Computed values

At the RPBE//rev-vdW-DF2 level, CH2CHCH* dissociation to CHCHCH* + H* at the (100) surface of rhodium (remark: not checked against measurements) shows a ΔE_r (each adsorbed species calculated separately) of -0.19 eV.
According to HSE06-D3(BJ)//r2SCAN+rVV10, the etch step (*Si)3Si(CH3) + HF(g) + H2O(g) → (*Si)2SiF(CH3) + *SiH + H2O(g) (HF breaking the Si-Si back bond, with H2O as the proton's relay) on CH3-Si(111) (every atop Si site bearing one CH3) (1.15 nm² supercell) (remark: not checked against measurements) has an E(separated products) − E(separated reactants) at the best site found of 0.17 eV.
At the RPBE//rev-vdW-DF2 level, ring scission of cyclo[C(CH)CCCHCH]* giving the open chain CHC(C)CHCHC* on Al-terminated Ni2Al3(10-11) (remark: not checked against measurements) shows a ΔE_r (each adsorbed species calculated separately) of 0.51 eV.
According to optB88-vdW//rev-vdW-DF2, the surface reaction HCHO* → CH2* + O* over Ru(0001) at a chd coverage of 1.9 per nm² (1.59 nm² cell, chd: 1,3-cyclohexadiene) (remark: not checked against measurements) has a ΔE_r (each adsorbed species calculated separately) of -0.95 eV.
According to RPBE//rev-vdW-DF2, the reaction ZrCp2Cl2* + AlCl3* → ZrCp2Cl* + AlCl4* on Al-terminated D023-ZrAl3(110) (remark: this method puts whole depositions too far uphill) has a ΔE_r (each adsorbed species calculated separately) of 0.28 eV.
According to optB88-vdW//rev-vdW-DF2, the Si3H8* → SiH3SiH2* + SiH3* step on Si-terminated CoSi2(111) already holding 3.6 CO* per nm² (1.12 nm² surface supercell) (remark: not checked against measurements; an adsorbed state may be short-lived) has a ΔE_r (each adsorbed species calculated separately) of -0.68 eV.
According to PBE0-D3(BJ) on r2SCAN+rVV10 geometries, the reaction Ge-Ge + H2O → Ge-OH + H-Ge of one molecule with one Ge-Ge bond in amorphous-phase GeSe (one 2.59 Å Ge–Ge bond selected for low transition-state and low product energies, attacked Ge with 2 Se and 1 Ge neighbours, leaving Ge with 3 Se and 1 Ge neighbours at 107°, 116° and 122° to the bond) (remark: the same calculation in r2SCAN+rVV10 missed its lab check on reaction energies; a learned potential made the glass) has a reaction energy relative to the gas-phase molecule and the pristine glass (negative = exothermic) of 0.24 eV.
At the rev-vdW-DF2 level, the reaction SiH3CH3* → SiH2CH3* + H* on Si-terminated Mo3Si(110) precovered with 8.9 Si per nm² (1.35 nm² cell) (remark: not checked against measurements) shows a ΔE_r (each adsorbed species calculated separately) of -0.88 eV.
At the optB88-vdW//rev-vdW-DF2 level, the splitting of surface-bound N2H4 into 2 surface-bound NH2 fragments on the (321) face of molybdenum already carrying 2.7 CH2CHCH2 per square nanometer (1.11 nm² surface supercell) (remark: not checked against measurements; the layer rearranges into a higher form than its reference, and a lower one may exist) shows a ΔE_r (each adsorbed species calculated separately) of -3.30 eV.
At the optB88-vdW//rev-vdW-DF2 level, the reaction Cu(hfac)2* → Cu(hfac)* + hfac* on Al/Cu-terminated η2-CuAl(001) (axes b < c < a) (hfac: hexafluoroacetylacetonate) (remark: this method puts whole depositions too far uphill) shows a ΔE_r (each adsorbed species calculated separately) of -1.54 eV.
At the optB88-vdW//rev-vdW-DF2 level, the reaction COOH* → CO* + OH* on Ir(100) (remark: not checked against measurements) shows a ΔE_r (each adsorbed species calculated separately) of -0.71 eV.
According to HSE06-D3(BJ)//r2SCAN+rVV10 with a ωB97M-V cluster correction, the reaction O-H* + O-BH2* → (O)2BH* + H2 (later ligand exchange; following O-H* + BH3 → O-BH2* + H2; the grafted B is bonded to one O and one OH of the surface) on a-SiO2 surface with an areal OH density of 4.1 × 10¹⁴ cm⁻² (1.45 nm² surface cell) (remark: not checked against measurements; one patch of a glass that a learned potential made) has an E(separated products) − E(initial state) of -0.88 eV, an E_adsorbed products − E_reactants, before desorption of -0.98 eV and an E_des of the gas-phase product of 0.09 eV.
At the optB88-vdW//rev-vdW-DF2 level, the surface reaction H2O(ads) + O(ads) → 2 OH(ads) on Hf/N-terminated HfN(100) (remark: not checked against measurements) shows a ΔE_r (each adsorbed species calculated separately) of -1.53 eV.
At the optB88-vdW//rev-vdW-DF2 level, the reaction SiClI3* → SiClI2* + I* on Si-terminated HfSi(210) (axes b < c < a) (remark: not checked against measurements; an adsorbate has partly split; a pose with a barely broken bond is lower) shows a ΔE_r (each adsorbed species calculated separately) of -0.64 eV.
At the RPBE//rev-vdW-DF2 level, the reaction Ti(N(CH3)2)Cl* → TiCl* + N(CH3)2* on Si/Ti-terminated C54-TiSi2(131) (axes a < b < c) (remark: this method puts whole depositions too far uphill) shows a ΔE_r (each adsorbed species calculated separately) of 0.94 eV.
According to RPBE//rev-vdW-DF2, surface decomposition of CH3CH2CH3* to CH3CH2CH2* + H* on the Al termination of NiAl(100) (remark: not checked against measurements) has a ΔE_r (each adsorbed species calculated separately) of -0.38 eV.
At the rev-vdW-DF2 level, CH3CH2CH2* → CH3CH2CH* + H* on Si/Ti-terminated Ti5Si3(0001) (remark: not checked against measurements; the program warned about an electronic state) shows a ΔE_r (each adsorbed species calculated separately) of -0.74 eV.
According to RPBE//r2SCAN+rVV10, the etch step XeF2(g) → F (on 3 Ta) + XeF (near the surface, with no covalent bond to it) (XeF2 breaking its Xe-F bond) on bare θ-TaN(0001), ending in Ta (0.89 nm² cell) (remark: not checked against measurements; its electronic state is in doubt; the surface is metastable, as it has a lower form) has a reaction energy from the separated reactants to the product of -3.60 eV.
According to rev-vdW-DF2, the reaction BHF2* → BF2* + H* on Pt(111) (remark: not checked against measurements) has a ΔE_r (each adsorbed species calculated separately) of -1.26 eV.
At the RPBE//rev-vdW-DF2 level, the reaction MoBr* + H* → Mo* + HBr* on Mo/Si-terminated tetragonal MoSi2(110) (remark: this method puts whole depositions too far uphill) shows a ΔE_r (each adsorbed species calculated separately) of 2.02 eV.
According to RPBE//r2SCAN+rVV10, the etch step (*Ge)(*GeF)GeF2 + Cl2(g) → (*Ge)GeClF2 + *GeClF (Cl2 breaking the Ge-Ge chain bond; once the site has reacted with 1 F2) on F-terminated Ge(110) with one F per top-layer Ge atom (surface unit cell of 1.36 nm²) (remark: not checked against measurements) has a reaction energy from the separated reactants to the product of -1.29 eV.
At the rev-vdW-DF2 level, N(CH3)2* → CH3NCH2* + H* on Al/Ru-terminated RuAl(110) (remark: not checked against measurements) shows a ΔE_r (each adsorbed species calculated separately) of -0.70 eV.
At the RPBE//r2SCAN+rVV10 level, the etch step (*N)2TiF2 + HF(g) + H2O(g) → (*N)TiF3 + *NH + H2O(g) (HF breaking the Ti-N back bond, with H2O as the proton's relay; once the site has reacted with 1 HF; Ti in place of the reacting Si atom; the site also has a dative bond to *NH2) on β-Si3N4(0001) with surface densities of 6.0 NH2/nm² and 6.0 NH/nm² (surface unit cell of 1.50 nm²) (remark: not checked against measurements) shows an E_rxn, isolated reactants to isolated products of -0.17 eV and a final-state energy before desorption, relative to the separated reactants of -0.37 eV.